Crystal; Space group; System; Functional; Remark; Result
monoclinic HfO2; -; oxygen monovacancy, charge -2, spin 1, on the O site with 4 Hf at a mean 2.20 Å, about C1 symmetry, nucleus: O with 3 Hf at 2.02 to 2.12 Å, 3.81 Å from the atom with the most spin; DD-PBE0 on HSE06 geometries; the ground state is unsure; "¹⁷O isotropic hyperfine coupling constant -4.05 MHz; electron–nuclear dipolar coupling constant T for ¹⁷O (A∥ = A_iso + 2T) -1.19 MHz; quadrupolar coupling constant χ of oxygen-17 0.93 MHz; Voronoi spin population of the atom 0.046 electrons"
α-quartz SiO2; #154; hydrogen–hydrogen defect pair (H_i–H_i), charge -1, spin 1/2, about C2 symmetry, nucleus: O with 2 Si at 1.58 to 1.69 Å, 2.61 Å from the atom with the most spin, mean of 2 alike; HSE; this charge is never the stable one; "¹⁷O isotropic hyperfine coupling constant -6.24 MHz; electron–nuclear dipolar coupling constant T for ¹⁷O (A∥ = A_iso + 2T) -3.59 MHz; quadrupolar coupling constant χ of oxygen-17 -5.39 MHz; EFG asymmetry parameter η 0.43; Voronoi spin population of the atom 0.021 electrons; s-projected spin magnetization within the atom's PAW sphere 0.001 electrons"
alpha-Al2O3; R-3c; Sn on Al's site, charge 0, spin 1/2, about C3 symmetry, nucleus: O with 3 Al at 1.85 to 1.97 Å and 1 Sn at 2.21 Å, 2.21 Å from the atom with the most spin, mean of 3 alike; HSE; this charge is never the stable one; "¹⁷O isotropic hyperfine coupling constant -31.5 MHz; electron–nuclear dipolar coupling constant T for ¹⁷O (A∥ = A_iso + 2T) -5.45 MHz; quadrupolar coupling constant χ of oxygen-17 2.26 MHz; EFG asymmetry parameter η 0.71; Voronoi spin population of the atom 0.034 electrons; s-projected spin magnetization within the atom's PAW sphere 0.004 electrons"